Calculated properties

[PET-OMat-S (machine-learned potential)] CuMgSe2 (space group No. 160): volume = 23.8 Å³ per atom
[PBEsol] TaMnB4 (space group No. 160): volume = 8.7 Å³ per atom
[PBE+D4] CdZnS2 (space group R3m): volume = 22.3 Å³ per atom
[PBEsol] ScInGa2O6 (space group R3): volume = 10.9 Å³ per atom
[PBEsol] TiWN2 (space group No. 166), at p = 1.5 GPa: volume = 9.6 Å³ per atom
[PBE] Li2MnV3O8 (space group No. 160), P = 2 GPa, initial space group R3: volume = 10.1 Å³ per atom
[r2SCAN] RbPbI2Br (space group No. 47), input symmetry: Pmmm, pressure: 1.5 GPa: volume = 41.6 Å³ per atom
[MACE-MPA-0 (machine-learned potential)] W3MoO12 (space group No. 25), biaxially strained by -0.8% in the (001) plane: volume = 14.4 Å³ per atom